First-principles data

Q: What does r2SCAN+rVV10 give for Cs3Te2S in P-62m?
A: The formation energy per atom is -1.08 eV atom⁻¹.

Q: What does r2SCAN give for Mn2Ni2IrPtAl2 in P-4m2?
A: The formation energy per atom is -0.68 eV atom⁻¹.

Experiment gives K2SiO3 (phase not stated) a formation enthalpy of -365.9 kcal/mol, or -2.644 eV/atom (298 K).
Q: What does r2SCAN give for K2SiO3 in Cmce?
A: The formation energy per atom is -2.54 eV atom⁻¹.

Q: What does r2SCAN+rVV10 give for RbTl2AuO2 in Pnnm?
A: The formation energy per atom is -0.76 eV atom⁻¹.

Task: estimate the r2SCAN result for Ni4Cu4Zn in I4/mmm.
Answer: formation energy per atom -0.02 eV atom⁻¹

Task: estimate the r2SCAN result for YGe2TaO8 in I-4m2.
Answer: formation energy per atom -2.59 eV atom⁻¹

Task: estimate the r2SCAN+rVV10 result for Sb(SO4)(OH)·H2O in P2_1/c.
Answer: formation energy per atom -1.32 eV atom⁻¹

Task: estimate the r2SCAN result for CoNiRh4 in C2/m.
Answer: formation energy per atom 0.05 eV atom⁻¹

Task: estimate the r2SCAN+rVV10 result for Tm(OH)2Br in P2_1/m.
Answer: formation energy per atom -2.25 eV atom⁻¹

Q: What does r2SCAN+rVV10 give for Li4HI5 in Cm?
A: The formation energy per atom is -1.06 eV atom⁻¹.

Task: estimate the r2SCAN+rVV10 result for Cs2K2CdSb2 in R-3m.
Answer: formation energy per atom -0.54 eV atom⁻¹

Q: What does r2SCAN give for Nb6AlTe in Pm-3?
A: The formation energy per atom is -0.27 eV atom⁻¹.